amorphous Si36N22C28H54 (SiCN:H, [H] = 39 at.%), reaction Si-C + H2O → Si-OH + H-C of one molecule with one Si-C bond, pre-reactive complex, one typical scissile bond (1.89 Å), attack at Si bearing 3 N and 1 C, leaving-group C attached to 2 H and 2 Si at 107°, 110° and 115° to the scissile bond / r²SCAN+rVV10 (remark: the glass is a bond-switching model) / net Bader charge of the silicon atom under attack 3.00 e / leaving C Bader charge -1.45 e / net Bader charge on the reacting molecule's O -1.27 e / q_Bader(transferred H) 0.61 e